[r2SCAN+rVV10] densified SiO2 glass, one H2O molecule, at one cell's bottleneck, in a ring of 6 Si and 6 O atoms, centred 2.13 Å from the nearest atom of the undisturbed glass, closest contact H to O 1.92 Å, at the transition state (remark: the glass is a bond-switching model): Bader charge of the molecule = 0.00 e, longest bond length in the molecule = 0.972 Å, largest displacement of an atom of the glass = 0.38 Å, strain energy of the glass = 0.71 eV